OsAl (Pm-3m), V migration by the vacancy mechanism, starting from V on Os's site and a vacancy of Os, whose lowest pair has V moved to Al's site, rich limits set by the pure elements or spontaneous vacancies, ignoring other compounds / PBEsol on r²SCAN geometries (remark: the same calculation in r2SCAN missed its lab check; an upper bound; diffusion in real samples may be far faster) / activation energy of diffusion with equilibrium vacancies, Os-rich: 3.79 eV / activation energy of diffusion with equilibrium vacancies, Al-rich: 3.08 eV
TaN (tantalum nitride) (P-6m2), Sb diffusion by exchange with a vacancy, on N's site, paired with a vacancy of N, rich limits set by the pure elements or spontaneous vacancies, ignoring other compounds / PBEsol on r²SCAN geometries (remark: the same calculation in r2SCAN missed its lab check; a structure wasn't relaxed in its final electronic state; diffusion in real samples may be far faster) / activation energy of diffusion with equilibrium vacancies, Ta-rich: 6.38 eV / activation energy of diffusion with equilibrium vacancies, N-rich: 9.05 eV
IrSi (iridium silicide) (Pnma), Y diffusion by exchange with a vacancy, on Ir's site, paired with a vacancy of Ir, axes b < a < c, rich limits set by the pure elements or spontaneous vacancies, ignoring other compounds / optB86b-vdW on r²SCAN geometries (remark: the same calculation in r2SCAN missed its lab check; the whole cell distorts, so it may depend on the cell's size; an upper bound; diffusion in real samples may be far faster) / activation energy of diffusion with equilibrium vacancies, Ir-rich: 3.36 eV / activation energy of diffusion with equilibrium vacancies, Si-rich: 2.06 eV